Within rev-vdW-DF2//r²SCAN+rVV10, GaMe3 adsorbed on bare α-quartz SiO2(0001), closed by siloxane bridges (coverage 0.70 per nm², intact) (remark: not checked against measurements) is found to have an adsorbate binding energy Eb (more negative = stronger binding) of -0.41 eV.

Within RPBE on rescaled r²SCAN geometries, a free-standing 2.12 nm diameter [2-1-10] nanowire of Os (space group P63/mmc) (69 atoms per repeat, 300 K, current along the wire) (remark: not checked against measurements; the k-mesh may miscount a channel) is found to have a ballistic conductance at E − EF = -0.2 eV of 53.8 G₀, a ballistic conductance at E − EF = -0.1 eV of 54.7 G₀, a ballistic conductance at E − EF = +0.1 eV of 55.5 G₀ and a ballistic conductance at E − EF = +0.2 eV of 56.2 G₀.

Within r²SCAN-D4//PBE0-D3(BJ), the gas-phase reaction La(OEt)3 + NH3 → La(NH2)(OEt)2 + EtOH (remark: not checked against measurements) is found to have an enthalpy change of the reaction at 298 K of 90.2 kJ mol⁻¹.

Within LAK on r²SCAN geometries, an O atom (bonded to 4 In; 3.18 Å from the defect) at an O vacancy (charge 0; the missing O was bonded to 4 In; nearest metals In at 1.9 Å, In at 2.1 Å, In at 2.2 Å, In at 2.6 Å and In at 3.6 Å) in non-crystalline In-Ga oxide of metal composition In:Ga = 2:1 (remark: such values missed their lab check; a learned potential made the glass; it may ionize in a larger cell) is found to have a ¹⁷O C_Q of 2.19 MHz.

Within r²SCAN-D4/SMD//B3LYP-D4, the Si-C bond-breaking step in wet etching of low-k SiCOH (modeled by the SiF₃-CH₃ cluster) by aqueous OH⁻ (2 further explicit waters, etchant at 1 mol/L, associative path) (remark: this method missed its lab check) is found to have a Δ‡G at 25 °C (greatest increase from the reactants or any preceding local minimum) of 127.9 kJ mol⁻¹ and a per-bond log10 TST rate (rate in s⁻¹) for 1 M etchant at T = 25 °C of -9.6.

Within PBE0-D3(BJ)//ωB97X-D3(BJ), gaseous P(CF3)3 (name: tris(trifluoromethyl)phosphine) (remark: not checked against measurements) is found to have an adiabatic ionization energy (AIE) of 10.42 eV, an adiabatic EA of 0.72 eV and an anion VDE of 2.91 eV.

Within LC-ωPBE-D3(BJ)/SMD//B3LYP-D4, the aqueous cleavage of the Si-C bond of Si(CH2SiH3)2(OH)-CH2SiH3 (a cluster model of SiC or SiCO) by HF (3 further explicit waters, etchant at 1 mol/L, dissociative path) (remark: this method missed its lab check; no saddle was found, so a constrained structure stands in for it) is found to have a G(TS3) − G(separated reactants) at 25 °C for forming the Si–F bond with 3 H transfers of 132.7 kJ mol⁻¹.

Within RPBE//rev-vdW-DF2, the reaction Ni(PF3)4(g) + SiHCl3(g) + H2(g) → NiSi(s) + 4 PF3(g) + 3 HCl(g) (remark: this method missed its lab check, putting depositions too far uphill) is found to have a ΔE_rxn (electronic) of 2.66 eV, a free energy of reaction, ΔGr, at 200 °C and a partial pressure of 1 bar for each gas of -0.51 eV, a free energy of reaction, ΔGr, at 300 °C and a partial pressure of 1 bar for each gas of -1.11 eV and a free energy of reaction, ΔGr, at 400 °C and a partial pressure of 1 bar for each gas of -1.70 eV.

Within PBEsol on HSE06 geometries, interstitial H in diamond cubic Si (space group Fd-3m) (charge 0, spin 1/2, about D3d symmetry, nucleus: Si with 1 H at 1.62 Å and 3 Si at 2.32 Å, with the most spin, mean of 2 alike) (remark: this charge is never the stable one; probably depends on the cell's size; the isotropic part lacks core polarization) is found to have a Si-29 contact hyperfine constant of -65.5 MHz and an anisotropic HF interaction constant b for ²⁹Si (defined by A∥ = a + 2b) of -16.4 MHz.

An iron-for-silicon substitution (Fe_Si) in 3C-SiC (in its lowest form at each charge) was studied in r²SCAN (remark: not checked against measurements), where its principal value of the isotropic elastic dipole tensor, P, for q = -1 and EF = E_VBM (positive = expansive) equals 6.0 eV.

Si₂H₆ adsorbed on germanium (100)-(2×1) terminated with one Cl per dimer atom (coverage 0.78 per nm², intact) was studied in r²SCAN+rVV10 (remark: at best metastable, as a reacted form is lower in r2SCAN+rVV10), where its adsorption-induced vacuum level shift equals 0.04 eV.

the 4-formula-unit SrTiO₃ perovskite supercell with 3 Ba substituted for Sr (lowest arrangement found, (111) film at 0% biaxial strain, space group Pm, pseudocubic axes a ≤ b ≤ c) was studied in DFT-LDA (remark: not checked against measurements; for one orientation of the dopants; the cell is polar, so this may be a frozen ferroelectric's response; omits the quantum motion that keeps real SrTiO3 non-polar; includes local shifts around the defects), where its P_ionic from formal oxidation states equals 15.5 μC/cm2.

Ruddlesden-Popper Sr4Ti3O10 with 4 Ca for Sr in 2 formula units (lowest arrangement found, stress-free, space group Aea2, the ideal Ruddlesden-Popper cell's axes a ≤ b) was studied in PBEsol on r²SCAN+rVV10 geometries (remark: not checked against measurements; the Ruddlesden-Popper cell can't hold tilts that may lower it), where its mean Born effective charge Z*aa of Ca equals 2.31 e, its mean Born effective charge Z*bb of Ca equals 2.31 e, its Born effective charge along c averaged over all Ca ions equals 3.02 e, its mean Born effective charge Z*aa of Sr equals 2.56 e, its mean Born effective charge Z*bb of Sr equals 2.56 e and its Born effective charge along c averaged over all Sr ions equals 2.24 e.

interstitial O in amorphous In-Zn oxide (In:Zn = 1:3) (charge -1, with O bonded to Zn at 1.92 Å, Zn at 1.97 Å, Zn at 2.13 Å) was studied in r²SCAN (remark: a learned potential made the glass; a lower form of another sort isn't counted), where its q_Bader of that O equals -1.07 e.

Within r²SCAN, Cl substituting for Al at the coincidence interface of IrAl(110) with Ta-terminated WC-type TaN(0001) (most stable site, one solute atom per 1.14 nm², matched at 9:16 surface cells, rotated by 5.9°, TaN strained by -0.4% and -4.2%) (remark: an idealized interface, with no sites tried inside the TaN) is found to have a minimum Cl-Ta distance from the solute of 2.32 Å, a minimum Cl-Ir distance from the solute of 2.77 Å, a minimum Cl-Al distance from the solute of 2.89 Å, a minimum Cl-N distance from the solute of 3.10 Å and an atomic volume of the Cl solute (Voronoi) of 16.0 Å³.

Si3H8 adsorbed on Si-terminated tetragonal WSi2(112) precovered with 9.6 Si per nm² (1.24 nm² cell) was studied in RPBE//rev-vdW-DF2 (remark: the same calculation in rev-vdW-DF2 missed its lab check on clean surfaces), where its adsorption energy ΔE_ads (exothermic negative) equals 0.48 eV and its change in adsorption energy relative to the clean surface (positive = weaker binding) equals 0.21 eV.